{"compound": "CdHg4SSe4", "space_group": "Imm2", "method": "Stillinger-Weber (force field)", "V/N [Å3/atom]": 27.4}
{"compound": "In3GaTeSe3", "space_group": "Cm", "method": "PET-MAD-S 1.6+D3(BJ) (machine-learned potential)", "V/N [Å3/atom]": 29.4}
{"compound": "Ga2AsSb", "space_group": "Pmn21", "method": "HSE06", "V/N [Å3/atom]": 25.8}
{"compound": "Fr5Cl2I3", "space_group": "C2/m", "method": "SOGGA", "V/N [Å3/atom]": 51.6}